{"compound": "a free-standing (-111) film of 5 cation layers cut from monoclinic (P21/c) ZrO2", "system": "with 2 × (O replaced by 2 F) on each face per 44 Å² cell", "method": "r²SCAN+rVV10", "remark": "not checked against measurements", "bond length averaged over cation layer 1 counting inward from the surface with the higher vacuum level E_vac [angstrom]": 2.094, "bond length averaged over cation layer 2 counting inward from the surface with the higher vacuum level E_vac [angstrom]": 2.139, "bond length averaged over cation layer 3 counting inward from the surface with the higher vacuum level E_vac [angstrom]": 2.142, "bond length averaged over cation layer 4 counting inward from the surface with the higher vacuum level E_vac [angstrom]": 2.145, "bond length averaged over cation layer 5 counting inward from the surface with the higher vacuum level E_vac [angstrom]": 2.127}
{"compound": "free-standing (112) slab of tetragonal (P42/nmc) Hf0.5Zr0.5O2 with 8 cation layers", "system": "orientation given for a 3.6 Å × 3.6 Å × 5.2 Å cell, alternating hafnium and zirconium planes, biaxial strain ε = +1.5%, bare surfaces", "method": "r²SCAN+rVV10", "remark": "not checked against measurements; it may have no barrier to the lower form; only metastable", "mean bond length in cation plane 1 from each surface, averaged over both sides [angstrom]": 2.038, "mean bond length in cation plane 2 from each surface, averaged over both sides [angstrom]": 2.107, "mean bond length in cation plane 3 from each surface, averaged over both sides [angstrom]": 2.162, "mean bond length in cation plane 4 from each surface, averaged over both sides [angstrom]": 2.125}